| crystal | symmetry | system | functional | remark | result |
|---|---|---|---|---|---|
| Ir(111) (clean surface) | - | Al atom (bonded to 2 C, and to 3 Ir of the surface) of intact adsorbed AlEt3, areal coverage of 0.98 per square nanometer | r2SCAN ΔSCF on r2SCAN+rVV10 geometries | its lab check passed, but had no case like this; partly dissociated, with a bond stretched by over 18%; its calibration, in a metal, may not carry over | BE(Al 2p3/2) relative to the Fermi edge with single-line experimental calibration 72.83 eV |
| an isolated pair of neutral Cl and Re atoms | - | lowest electronic state found, positive if the Re end is positive | scalar-relativistic r2SCAN | - | electric dipole moment μ(r = 0.7 Å) -0.97 D; electric dipole moment μ(r = 0.8 Å) 0.82 D; electric dipole moment μ(r = 0.9 Å) 1.94 D; electric dipole moment μ(r = 1 Å) -1.26 D; electric dipole moment μ(r = 1.1 Å) -1.31 D; electric dipole moment μ(r = 1.2 Å) -0.51 D |
| clean Si-Co-Si trilayer-terminated CoSi₂(111) with adsorbed Si₂Cl₆ | - | adsorbed as the whole molecule, 0.91 per square nanometre | rev-vdW-DF2 | not checked against measurements; at best metastable, as a reacted form is lower in r2SCAN+rVV10 | E_ad (negative values indicate attraction to the surface) -0.47 eV |
| CH₂CHCC on Mo(110) | - | - | rev-vdW-DF2 | - | net atoms-in-molecules (AIM) charge of the adsorbate -1.65 e; adsorption-induced work function change at a coverage of one adsorbate per 1.12 nm² -0.29 eV; upper end of the adsorbate's harmonic vibrational spectrum 3049 cm⁻¹ |
| reaction SiI* → I* + Si* on Si-terminated hexagonal MoSi2(10-11) | - | - | optB88-vdW//rev-vdW-DF2 | not checked against measurements; the surface itself rearranges | ΔE_r (each adsorbed species calculated separately) -0.33 eV |
| the reaction SiI2N(C(CH3)(NCH(CH3)2))(CH(CH3)2)* → iPr-amd* + SiI2* on Ni/Si-terminated NiSi(111) | - | iPr-amd: N,N'-diisopropylacetamidinate | harmonic transition-state theory on r2SCAN+rVV10//rev-vdW-DF2 | the same calculation in rev-vdW-DF2 missed its lab check on barriers; close to its periodic image, so may depend on the cell's size; further bonds break past the saddle | log10 k_fwd (s⁻¹) at 200 °C 2.9; log10 k_fwd (s⁻¹) at 300 °C 4.8; log10 k_fwd (s⁻¹) at 400 °C 6.0 |
| interstitial fluorine in amorphous indium gallium zinc oxide (In:Ga:Zn = 2:1:3) | - | q = -1, Ga–F–Ga bridging fluoride, bond lengths 1.89 and 2.12 Å | r2SCAN | a learned potential made the glass | harmonic wavenumber of the highest localised defect vibration (host immobilised) 466 cm⁻¹; Bader charge of that F -0.81 e |
| gas-phase reaction Al(CH3CH(CH2)CH3)2Br → AlH(CH3CH(CH2)CH3)Br + CH3C(CH2)CH3 | - | - | r2SCAN-D4//PBE0-D3(BJ) | the same calculation in ωB97M-V missed its lab check on main-group barriers; the saddle lies below the separated products | enthalpy barrier at 298 K for one step 90.7 kJ mol⁻¹ |
| gas-phase reaction SiCl3N(C(CH3)(NCH3))(CH3) → CH3NC(CH3)NCH2 + SiHCl3 | - | - | r2SCAN+rVV10//PBE0-D3(BJ) | the same calculation in ωB97M-V missed its lab check on main-group barriers | enthalpy barrier at 298 K for one step 233.7 kJ mol⁻¹ |
| Rh(111) (clean surface) | - | surface Rh atom (bonded to H and 9 Rh, and to C and B of the adsorbate; 0.1 Å above the adsorbate-free surface's top heavy atom; one of 3 alike) beside intact adsorbed BMe3, areal coverage of 1.01 per square nanometer | r2SCAN+rVV10 | - | Rh–H bond length 1.85 angstrom; smallest bond length d(Rh–Rh) 2.68 angstrom; longest Rh–Rh bond 2.74 angstrom; rhodium–carbon bond distance to the adsorbate 2.36 angstrom; rhodium–boron bond distance to the adsorbate 2.55 angstrom |
| Y₃Os | No. 62 | DFT-r2SCAN optimised structure, c_0 < a_0 < b_0 | r2SCAN + Boltzmann transport with a constant relaxation time | this method missed its lab check on Hall coefficients for a constant mean free path | ordinary R_H at 295 K (H ∥ a, low-field limit, negative if electron-like) -3.17 ×10⁻¹⁰ m³/C; ordinary Hall effect (OHE) coefficient in a weak b-axis magnetic field at 295 K (negative for electrons) -9.82 ×10⁻¹⁰ m³/C; normal Hall coefficient at 295 K in a weak magnetic field parallel to c (negative for n-type conduction) -1.83 ×10⁻¹⁰ m³/C; ordinary Hall effect (OHE) coefficient averaged over orientations at 295 K (weak field, negative for electrons) -4.94 ×10⁻¹⁰ m³/C |
| bare RuAl(110) | - | surface Al atom (bonded to 6 Ru and 3 Al, and to In of the adsorbate; level with the adsorbate-free surface's top heavy atom; one of 2 alike) beside reacted InMe3 (split into CH3In (on Al and Ru) and 2 × CH3 (on Al and Ru)), coverage 1.00 per nm² | RPBE ΔSCF on r2SCAN+rVV10 geometries | its lab check passed, but had no case like this; other products may be lower | Al 2p3/2 binding energy shift relative to the substrate peak 0.26 eV |
| gaseous Hf(NMe2)3(acac) | - | acac: acetylacetonato | PBE0-D3(BJ) | - | central-atom-to-ligand Hf-N distance 2.046 angstrom; shortest Hf-O distance, centre to ligand 2.152 angstrom; maximum centre–ligand Hf–O bond distance 2.160 angstrom; intrinsic atomic orbital charge on the central Hf 1.46 e; Bader partial charge on the Hf centre 2.56 e |
| SiO₂ on strained Si₀.₇₅Ge₀.₂₅(110), lattice-matched in-plane to Si | - | Si dangling bond (backed by three Si, a centre of the Pb family) near the interface, 0.9 Å into the Si0.75Ge0.25 from interface 1, total charge 0, reaction: Si• + H2 → Si-H + H | HSE06 | one path at one site in one model; the released atom ends up bonded, not free; the products have a lower arrangement; this method missed its lab check | ΔE_FS vs. DB⁰ + H₂(g) 0.45 eV |
| GaN | - | Wᵢ, total spin moment of 1 μB in the +3 charge state and 2 μB in the +2 charge state, with a metastable structure in the +2 charge state | r2SCAN + one-dimensional multiphonon theory with HSE06 coupling | from an extrapolated curve; near or past the s-wave limit, so it only shows fast capture; depends on where the coupling is taken; such values missed their lab check badly, and real capture can be far faster | direct nonradiative multiphonon electron capture cross section at T = 300 K, initial charge state +3 8.2e-13 cm² |
| amorphous phase of InGaZnO₄ (3 K/ps quench) | - | O atom (bonded to 1 In, 2 Ga and 1 Zn; 2.80 Å from the defect) at an O vacancy holding two H (charge +2; as one H on metal and a hydroxyl; the missing O was bonded to 1 In, 1 Ga and 1 Zn; nearest metals In at 2.0 Å, Ga at 2.0 Å, Zn at 2.5 Å, Zn at 2.9 Å and Ga at 2.9 Å) | HSE06 on r2SCAN geometries | such values missed their lab check; a learned potential made the glass | nuclear quadrupole coupling constant C_Q of ¹⁷O -4.83 MHz |